Calculated properties

MgTi4O8 (P1, no. 1)
functional: r2SCAN+U and HSE06
remark: signs depend on the cell's orientation
piezoelectric charge constant (d11): -4.8 pC/N
piezoelectric charge constant (d12): 13.9 pC/N
piezoelectric charge constant (d13): -8.4 pC/N
piezoelectric charge constant (d14): 10.3 pC/N
piezoelectric charge constant (d15): 0.2 pC/N
piezoelectric charge constant (d16): -21.6 pC/N